First-principles data

At the GGA-PBEsol level, the band of the O-H stretch of hydrogen-bonded OH bonded to Si (the lower in wavenumber of 2 such; one mode per cell) at the reacting site after the step O-H* + SiMe3(OEt) → O-SiMe2(OEt)* + CH4 on SiO₂(101) (α-cristobalite, 4.9 single silanols/nm²) (slab model with a cell area of 1.6 nm²) (remark: not checked against measurements; the product may have lower forms) shows an infrared intensity (per cell, field normal to the surface) of 240 km/mol.